With LDA, we obtain for scandium gallium oxide (ScGaO3) (space group No. 155) a conduction-band effective mass of 0.45 m_0. Calculations on NaO3Br (space group No. 198) with PBE+D4 yield a conduction-band effective mass of 2.22 m_0. Calculations on a 2D slab of MoWS3Se (space group No. 8) (1 layer) with LDA (remark: doubtful) yield a conduction-band effective mass of 0.72 m_0. With PBEsol, we obtain for Zr2HfPbSi2O12 (space group C2) a conduction-band effective mass of 2.74 m_0. With PBEsol, we obtain for vanadium tungsten oxide (V2WO8) (space group No. 3) (remark: doubtful: it relaxed to a cell whose proportions differ from the given one's by over 8%) a conduction-band effective mass of 0.76 m_0. Calculations on yttrium indium aluminum nitride (Y3In2Al3N8) (space group No. 8) with PBEsol yield a conduction-band effective mass of 0.47 m_0. With PBE, we obtain for CdPbCs2Br3Cl3 (space group No. 65) a conduction-band effective mass of 0.35 m_0. With PBEsol, we obtain for CdMgAl3GaO8 (space group R3m) a conduction-band effective mass of 0.31 m_0. Calculations on In2Sc3N5 (space group C2/m) with PBEsol yield a conduction-band effective mass of 0.51 m_0. With PBE, we obtain for Mg2Zn6S6SeTe (space group Cm) a conduction-band effective mass of 0.16 m_0. Calculations on Si3Ge2Sn (space group No. 44) with PBEsol (remark: doubtful: the gap is so narrow that the bands may be inverted) yield a conduction-band effective mass of 0.26 m_0. With PBEsol, we obtain for Mg3Zn2CdTe6 (space group Cm) a conduction-band effective mass of 0.11 m_0. With r2SCAN, we obtain for Cs3KCl4 (space group Im-3m) a conduction-band effective mass of 0.46 m_0. With PBE, we obtain for SnZrSi2O8 (space group No. 119) a conduction-band effective mass of 0.43 m_0. With PBEsol, we obtain for indium gallium aluminum oxide (In3GaAl4O12) (space group No. 146) a conduction-band effective mass of 0.30 m_0. Calculations on hafnium titanium zirconium oxide (HfTiZr2O8) (space group No. 111) with PBE (remark: doubtful) yield a conduction-band effective mass of 2.22 m_0. With PBE, we obtain for Mg2GeSiN4 (space group Pc) a conduction-band effective mass of 0.30 m_0. With PBEsol, we obtain for lithium bismuth antimonide (Li9Bi2Sb) (space group No. 71) (remark: doubtful) a conduction-band effective mass of 0.36 m_0. Calculations on TiGeSi2O8 (space group No. 5) with r2SCAN (remark: doubtful) yield a conduction-band effective mass of 5.91 m_0. With PBE+D3(BJ), we obtain for In4Ga2Se3S3 (space group Cm) a conduction-band effective mass of 0.24 m_0. With r2SCAN+D3(BJ), we obtain for a 2D slab of magnesium cadmium chloride (MgCd2Cl6) (space group No. 162) (2 layers) a conduction-band effective mass of 0.44 m_0. With PBE, we obtain for AlGa5P5N (space group No. 8) (remark: doubtful: the gap is so narrow that the bands may be inverted) a conduction-band effective mass of 0.11 m_0. With PBEsol, we obtain for TiGeSi2N4O2 (space group P1) (remark: doubtful) a conduction-band effective mass of 1.39 m_0. With PBE, we obtain for Ga5P3As2 (space group R3m) a conduction-band effective mass of 0.06 m_0. With PBEsol, we obtain for Al4BSb3As2 (space group No. 8) (remark: doubtful) a conduction-band effective mass of 0.23 m_0. With SCAN, we obtain for Pb2Cs2Cl3Br3 (space group No. 38) a conduction-band effective mass of 0.26 m_0. Calculations on Li4C2SO5 (space group No. 5) with PBE yield a conduction-band effective mass of 1.93 m_0. With rev-vdW-DF2, we obtain for cesium palladium platinum selenide (Cs2PdPt2Se4) (space group No. 69) a conduction-band effective mass of 0.82 m_0. Calculations on ordered AlAs0.25P0.75 (space group No. 215) with PBEsol yield a conduction-band effective mass of 0.29 m_0. Calculations on MgZnAl4Se8 (space group F-43m) with PBEsol+U yield a conduction-band effective mass of 0.42 m_0. With PBE, we obtain for ordered Cs0.25K0.75Cl (space group No. 166) a conduction-band effective mass of 0.45 m_0. With PBE, we obtain for a 2D slab of ordered GeTe0.25Se0.75 (remark: doubtful) a conduction-band effective mass of 0.26 m_0.